Computed values

With r2SCAN+rVV10, we obtain for Ti2PbC MAX phase a width of the hyperbolic range of photon energy of 0.00 eV, a chroma C* of 4, a lightness L* of 75, a redness a* of 2, a yellowness b* of 3 and a least plasma energy over polarisations of 2.74 eV.